monoclinic Ba2Si3O8 in P21, H(i) / r2SCAN, against HSE06's band edges / donor CTL below the CB minimum 2.09 eV / ionisation energy of the defect's deepest level with respect to the closer band edge 2.09 eV / acceptor charge transition level referenced to the VBM 4.19 eV / E_f(H_i⁺) at the VBM referenced to H2(g) -2.20 eV